trigonal BaSrVF$_{6}$ (space group P-31c, trigonal) was studied in r2SCAN+U shifted to the HSE06 gap, where its real part of the refractive index at 589 nm with the electric field perpendicular to c equals 1.48 and its refractive index n$_{c}$ at 589 nm equals 1.46.
tetragonal CaAgScF$_{6}$ (space group P4$_{2}$nm, tetragonal) was studied in r2SCAN shifted to the HSE06 gap, where its real part of the refractive index at 589 nm with the electric field perpendicular to c equals 1.50 and its refractive index n$_{c}$ at 589 nm equals 1.52.
monoclinic AsOBr (space group C2, monoclinic) was studied in r2SCAN+rVV10 shifted to the HSE06 gap, where its refractive index (589 nm, 43° from c) equals 1.90, its RI at 589 nm (along b) equals 1.96 and its refractive index at 589 nm for light polarized at 27° to a equals 2.40.
monoclinic Ga$_{2}$Te$_{2}$BrCl (space group Cm, monoclinic) was studied in r2SCAN+rVV10 shifted to the HSE06 gap, where its refractive index (589 nm, 41° from c) equals 2.36, its refractive index at 589 nm for light polarized at 44° to a equals 2.49 and its RI at 589 nm (along b) equals 2.79.
triclinic Tl$_{2}$CuCo$_{3}$F$_{12}$ (space group P1, triclinic) was studied in r2SCAN+U shifted to the HSE06 gap, where its refractive index (589 nm, 58° from c) equals 0.95, its refractive index at 589 nm in a direction 55° from the b axis equals 1.48 and its refractive index at 589 nm for light polarized at 41° to a equals 1.78.
monoclinic Au$_{2}$(Se$_{2}$O$_{5}$)(SeO$_{3}$)$_{2}$ (space group C2/c, monoclinic) was studied in r2SCAN shifted to the HSE06 gap, where its refractive index at 589 nm nearly normal to the ab plane equals 2.07, its RI at 589 nm (along b) equals 2.11 and its refractive index at 589 nm for light polarized at 4° to a equals 2.29.
Within r2SCAN shifted to the HSE06 gap, rhombohedral Na$_{2}$CuRhCl$_{6}$ (space group R3, rhombohedral) is found to have a real part of the refractive index at 589 nm with the electric field perpendicular to c of 3.35 and a refractive index n$_{c}$ at 589 nm of 3.50.
monoclinic C$_{4}$H$_{20}$I$_{8}$N$_{2}$O$_{4}$Sb$_{2}$ (space group P2$_{1}$/c, monoclinic) was studied in r2SCAN shifted to the HSE06 gap + SOC, where its RI at 589 nm (along b) equals 2.59, its refractive index n along [100] at λ = 589 nm equals 2.62 and its refractive index n$_{c}$ at 589 nm equals 2.64.
Within r2SCAN shifted to the HSE06 gap, rhombohedral PtSi$_{64}$ (space group R-3m, rhombohedral) is found to have a real part of the refractive index at 589 nm with the electric field perpendicular to c of 3.99 and a refractive index n$_{c}$ at 589 nm of 3.88.
orthorhombic BaVOF$_{4}$ (space group Pca2$_{1}$, orthorhombic) was studied in r2SCAN+U shifted to the HSE06 gap, where its refractive index n along [100] at λ = 589 nm equals 1.79, its RI at 589 nm (along b) equals 1.68 and its refractive index n$_{c}$ at 589 nm equals 1.92.
Within r2SCAN shifted to the HSE06 gap + SOC, Ba3Bi2TeO9 (space group P-3c1) is found to have a real part of the refractive index at 589 nm with the electric field perpendicular to c of 2.43 and a refractive index n$_{c}$ at 589 nm of 2.36.
Within r2SCAN shifted to the HSE06 gap, monoclinic yttrium oxytungstate (space group P2/c, monoclinic) is found to have a RI at 589 nm (along b) of 2.11, a refractive index at 589 nm for light polarized at 45° to a of 2.12 and a refractive index (589 nm, 30° from c) of 2.21.
monoclinic Rb$_{2}$CrPu$_{3}$O$_{12}$ (space group C2/m, monoclinic) was studied in r2SCAN shifted to the HSE06 gap, where its refractive index (589 nm, 50° from c) equals 2.74, its refractive index at 589 nm for light polarized at 19° to a equals 2.88 and its RI at 589 nm (along b) equals 3.20.
Within r2SCAN+rVV10 shifted to the HSE06 gap, triclinic KSbSe$_{2}$ (space group P-1, triclinic) is found to have a n(589 nm, E nearly ⊥ ac) of 2.82, a refractive index at 589 nm for light polarized at 10° to a of 3.04 and a refractive index (589 nm, 16° from c) of 3.78.
Within r2SCAN+rVV10 shifted to the HSE06 gap, FrAgPuSe3 (space group Cmcm) is found to have a refractive index n along [100] at λ = 589 nm of 2.68, a RI at 589 nm (along b) of 2.51 and a refractive index n$_{c}$ at 589 nm of 1.89.
C12H26Cl2N2O4Pd (space group P-1) was studied in r2SCAN+rVV10 shifted to the HSE06 gap, where its refractive index (589 nm, 33° from c) equals 1.64, its refractive index at 589 nm for light polarized at 29° to a equals 1.73 and its refractive index at 589 nm in a direction 36° from the b axis equals 1.74.